Compound; Case; Theory; Remark; Result
substitution of C6H6O for H2O in aqueous [Hf(OH)2(H2O)6]²⁺ to form [Hf(C6H5O)(OH)(H2O)6]²⁺; ligand, in any protonation state: phenolate; r2SCAN-D4/SMD//B3LYP-D4 with 12 explicit outer waters; not checked against measurements, and ωB97M-V/SMD's mean absolute error on binding constants is 2.5 log units; log10 of the equilibrium constant at 25 °C 2.1
aqueous conversion of [VO2(C2H4O2)(H2O)3]⁺ and C2H4O2 into [VO2(C2H4O2)2(H2O)2]⁺ and H2O; ligand, in any protonation state: acetate; ωB97M-V/SMD//B3LYP-D4 with 12 explicit outer waters; not checked against measurements, and ωB97M-V/SMD's mean absolute error on binding constants is 2.5 log units; "log10 of the equilibrium constant at 25 °C -2.4; standard Gibbs energy of reaction at 25 °C 13.6 kJ/mol"